With HSE06, we obtain for an N vacancy near the interface of Al2O3 on Al0.25Ga0.75N(0001) (1.5 Å into the Al0.25Ga0.75N from interface 1, the Ga face, (0001), of Al0.25Ga0.75N against Al2O3) (remark: one site in one model; the defect moves or rebonds away from this site; a lower state of another sort isn't counted; this method missed its lab check) a defect transition level (+3/+1) above EV of Al0.25Ga0.75N of 1.62 eV.